Calculated properties

crystal; space group; functional; result
AsIrMgO6; P-31c; DFT-HSE06; calculated minimum vertical gap between the valence and conduction bands 1.00 eV
Ba3La4O9; R3; GW (G0W0@r2SCAN); "calculated minimum vertical gap between the valence and conduction bands 4.68 eV; bandgap calculated with spin–orbit coupling (SOC) 4.64 eV; calculated direct gap Eg,dir with spin-orbit coupling included 4.64 eV"